1. monoclinic HfO2 [P2_1/c], Cr incorporated on the Hf sublattice, -2 charge state, S = 2, near-C1 symmetry: r²SCAN on HSE06 geometries integrated spin density summed over all Cr sites 3.67 electrons, integrated spin density summed over all Hf sites 0.07 electrons, integrated spin density summed over all O sites 0.26 electrons